Computed values

AlTlCu$_2$S$_4$ (I$\bar{4}$2m) / LDA / volume: 19.5 Å³/atom
AuCo$_3$Ca$_2$ (R$\bar{3}$m) / PET-OMat-S (machine-learned potential) / bulk modulus: 83 GPa
Al$_4$InSbAs$_4$ (R3m), -0.5% biaxial strain in the (11-20) plane / HSE06 / lowest optical phonon at the zone centre (negative if imaginary): 40.12 cm⁻¹
Ge$_2$Si (Imm2) / TM (remark: doubtful: the cell isn't fully relaxed) / volume: 21.5 Å³/atom
Sn$_2$GePb$_9$ (P3m1) / AM05 / density of states within about 0.4 eV of the Fermi level: 0.355 states/eV per atom
MnSr$_2$SO$_6$ (Fm$\bar{3}$m) / r²SCAN (remark: not the ground state) / calculated band gap: 1.43 eV
InO (I4/mmm), +2% biaxial strain in the (001) plane / r²SCAN / energy relative to the unstrained cell: 7.791 meV/atom / mean in-plane stress, positive in tension: 3.531 GPa
Sn$_2$CdBeSb$_4$ (I$\bar{4}$2m) / r²SCAN / formation energy: -0.05 eV/atom
InHg$_2$CuTe$_4$ (Cm), +3.6% biaxial strain in the (010) plane / PBEsol / energy relative to the unstrained cell: 18.84 meV/atom / mean in-plane stress, positive in tension: 2.594 GPa
Ga$_3$In$_2$As$_4$P (Cm) / r²SCAN / mean electron effective mass: 0.04 m_e
ZnHgYLa (F$\bar{4}$3m) / AM05 / volume: 24.6 Å³/atom
Sn$_2$CdPbTe$_4$ (Pmmm) / r²SCAN / highest zone-centre vibration of the computed cell: 115.9 cm⁻¹
SnHgAu$_2$TeSe$_3$ (Cm) / PBEsol / formation energy: -0.09 eV/atom
Al6PAs5 (C222) / PET-MAD-S 1.6 (machine-learned potential) / bulk modulus: 70 GPa
In$_2$NiY (Cmcm) / r²SCAN / formation energy: -0.54 eV/atom
Hg2Zn4S3Se3 (P3m1), -1% uniaxial strain along [0001] / PET-OMAD-S (machine-learned potential) (remark: without LO-TO splitting) / highest zone-center phonon frequency: 330 cm-1
BaSiTe$_3$ (P$\bar{1}$) / MACE-MPA-0 (machine-learned potential) / volume: 37.5 Å³/atom
NiPt$_2$Ta (I4/mmm) / SOGGA11 / volume: 14.9 Å³/atom
BaAuIn3 (I4mm) / HISS / volume: 27.7 Å³/atom
CuAgNiCo (Pmm2) / EAM (force field) / shear modulus (Hill average): 33.80 GPa / Young's modulus (Hill average): 93.17 GPa / Poisson's ratio (Hill average): 0.378 / longitudinal speed of sound in a polycrystal: 4.336 km/s / transverse speed of sound in a polycrystal: 1.919 km/s / elastic Debye temperature: 273.7 K
Al$_2$Ni$_3$Co (P2/m) / PBEsol / density of states within about 0.2 eV of the Fermi level: 0.823 states/eV per atom / spin polarisation near the Fermi level: -35.61 % / shear modulus (Hill average): 75.02 GPa / Young's modulus (Hill average): 198.5 GPa / largest spin moment on one atom: 1.359 μB / Poisson's ratio (Hill average): 0.323
ZnCaBr$_2$ (R$\bar{3}$m) / r²SCAN / formation energy: -1.47 eV/atom
ordered Hf$_{0.5}$Zr$_{1.5}$N (Amm2) / r²SCAN / calculated band gap: 0.00 eV
Ge$_4$As$_3$PSe$_4$ (P1) / rVV10 / highest zone-centre vibration of the computed cell: 310.2 cm⁻¹ / energy of mixing from GeAsSe and GePSe in the C2/m structure: 3.167 meV/atom